DFT results

A neutral Hf vacancy (5-fold site) in HfSnS3Te in Cm (24-atom cell) was studied in DFT-r2SCAN (remark: doubtful: the average over energy may be far from the value at the Fermi level itself, and can even change the other way), where its DOS within ~0.4 eV of E_F equals 0.081 states/eV per atom.